Simulation summary

Task: estimate the RPBE against the same mixture relaxed again result for TiNb10VB24 (#187) (compare: mixture).
Answer: energy in RPBE above the mixture of its competing phases 2 meV per atom